Simulation summary

formula, space group, case, theory, result
CsBi2F7, "Cmmm, #65", uniaxially strained by -0.75% along [001], SOGGA, "energy relative to the unstrained cell 0.620 meV/atom; uniaxial stress, positive in tension -0.949 GPa"
BaSrScNbO6, "Cm, #8", (001) in-plane biaxial strain of +1%, r²SCAN+D3(BJ)-ATM, "energy relative to the unstrained cell 2.600 meV/atom; mean in-plane stress, positive in tension 3.053 GPa"